First-principles data

HSE06 ΔSCF on r2SCAN geometries predicts that an In atom (with a share of the trapped electrons; neighbours O at 2.08, 2.13, 2.21 and 2.30 Å; nearest metal Zn at 2.96 Å; 1.92 Å from the defect) at an O vacancy (charge 0; the missing O was bonded to 2 In and 2 Zn; nearest metals Zn at 1.7 Å, In at 1.9 Å, In at 2.1 Å, Zn at 2.6 Å and Zn at 3.2 Å) in a-InGaZnO4 model prepared by cooling at 270 K/ps (remark: not checked against measurements; a learned potential made the glass) has an In 3d chemical shift in binding energy, referenced to the average of all In sites in the defect-free film of -0.27 eV.